Calculated properties

AgBrCl6Mn (#5) by r2SCAN+U+rVV10 => Cl 3p electron count per atom (filled states) 5.4, barycentre of the filled part of the Cl 3p band referenced to the valence band edge E_v -2.54 eV
Sc3PdC (Imma) by DFT-r2SCAN => formation energy -0.68 eV/atom
Nb2PtS2Se4 (#12) by r2SCAN+rVV10 => Pt 5d electron count per atom (filled states) 8.7, band center ε_5d − E_F of occupied Pt states -3.42 eV, Nb 4d electron count per atom (filled states) 3.9, Se 4p electron count per atom (filled states) 4.3, band center ε_4p − E_F of occupied Se states -3.42 eV, S 3p electron count per atom (filled states) 4.4
wurtzite InN (P63mc) by DFT-r2SCAN => In 5s electron count per atom (filled states) 0.8, barycentre of the filled part of the In 5s band referenced to the valence band edge E_v -5.61 eV, In 5p electron count per atom (filled states) 1.0, barycentre of the filled part of the In 5p band referenced to the valence band edge E_v -3.33 eV, N 2p electron count per atom (filled states) 4.2, barycentre of the filled part of the N 2p band referenced to the valence band edge E_v -2.29 eV
Ge2In6Ir (#189) by DFT-r2SCAN => reflectance at 450 nm 70 %, reflectance at 550 nm 70 %, reflectance at 633 nm 70 %, reflectance at 650 nm 70 %
CrF5Mg (#15) by r2SCAN+U => m*_DOS (electrons) 5.4 m₀, effective conduction band density of states (300 K) 3.1e+20 cm^-3, energy separation to the next conduction band of the same spin 0.72 eV, opposite-spin CB edge relative to the overall CB minimum 1.16 eV, m_h* 7.2 m₀, density of states effective mass of holes 4.2 m₀
InNa3Se8U3 (#166) by r2SCAN+rVV10 => average Bader volume of Na 9.6 Å³, average Bader volume of In 17.8 Å³, average Bader volume of U 21.8 Å³, average Bader volume of Se 36.9 Å³
CCo2InMn (#123) by DFT-r2SCAN => ε_1 at 633 nm 6.6, ε_2 at 633 nm 18